Computed values

We ran r2SCAN+rVV10 on BaO(001) with a CuAu(101) overlayer (remark: this method failed a lab check: a work of adhesion's change between two substrates) and found that its work of separation (WoS) is 0.90 J m-2, its interfacial work of adhesion (bounded above by 2γ of the metal) is 0.90 J m-2 and its Young contact angle θ$_Y$ is 111 degrees.
We ran r2SCAN+rVV10 on Cd(0001) on BeAl2O4(100) (olivine structure) (remark: this method failed a lab check: a work of adhesion's change between two substrates) and found that its work of separation (WoS) is 1.18 J m-2, its interfacial work of adhesion (bounded above by 2γ of the metal) is 0.92 J m-2 and its Young contact angle θ$_Y$ is 0 degrees.
When B-ended HfB$_2$(0001) with a Sc(0001) overlayer is calculated with r2SCAN+rVV10, the work of separation (WoS) is 7.52 J m-2, the interfacial work of adhesion (bounded above by 2γ of the metal) is 3.00 J m-2, the Young contact angle θ$_Y$ is 0 degrees and the equilibrium interface separation d$_{eq}$ is 1.70 Å.
When cubic LaSn$_3$(100) on orthorhombic Zr$_2$Se(010) is calculated with r2SCAN+rVV10, the work of interfacial separation is 2.22 J m-2, the minimum interfacial distance is 2.90 Å and the contact potential V$_c$ is 0.77 eV.
We ran r2SCAN+rVV10 on VC(001) with a NiAl(110) overlayer and found that its work of separation (WoS) is 2.14 J m-2, its interfacial work of adhesion (bounded above by 2γ of the metal) is 2.14 J m-2, its Young contact angle θ$_Y$ is 86 degrees and its equilibrium interface separation d$_{eq}$ is 1.85 Å.
We ran r2SCAN+rVV10 on hexagonal TaS$_2$(0001) on cubic SrTe(100) (remark: this method failed a lab check: work of separation) and found that its work of interfacial separation is 0.48 J m-2.
When Zn(0001) on B-ended AlB2(10−14) (aluminium diboride structure) is calculated with r2SCAN+rVV10, the work of separation (WoS) is 1.54 J m-2, the interfacial work of adhesion (bounded above by 2γ of the metal) is 1.15 J m-2, the Young contact angle θ$_Y$ is 0 degrees and the equilibrium interface separation d$_{eq}$ is 1.47 Å.
When C2/m Nb6C5(021) on Pnnm FeP2(010) is calculated with r2SCAN+rVV10 (remark: this method failed a lab check: work of separation), the work of interfacial separation is 2.32 J m-2.
When Sr-ended SrVO$_3$(001) with a Bi(0001) overlayer is calculated with r2SCAN+rVV10, the work of separation (WoS) is 0.55 J m-2, the interfacial work of adhesion (bounded above by 2γ of the metal) is 0.55 J m-2 and the Young contact angle θ$_Y$ is 39 degrees.
We ran r2SCAN+rVV10 on orthorhombic PdF$_4$(110) on trigonal SnSe$_2$(0001) and found that its work of interfacial separation is 0.38 J m-2, its minimum interfacial distance is 2.68 Å and its interface dipole barrier is 2.58 eV.
We ran r2SCAN+rVV10 on hexagonal Al$_5$C$_3$N(0001) on monoclinic AlGa$_3$N$_4$(010) [wurtzite (11-20)] and found that its work of interfacial separation is 1.46 J m-2, its minimum interfacial distance is 1.90 Å and its interface dipole barrier is -0.87 eV.
We ran r2SCAN+rVV10 on P63mc ZnO(0001)A on P-3m1 SnS2(0001) and found that its work of interfacial separation is 0.53 J m-2, its minimum interfacial distance is 1.59 Å and its interface dipole barrier is -0.67 eV.